MACE-MPA-0 (machine-learned potential) gives a neutral zinc-on-cadmium antisite defect (Zn_Cd) in ZnCdMgO3 [P6_3mc] (48-atom supercell, referenced to the pure elements) a defect formation energy of -1.03 eV.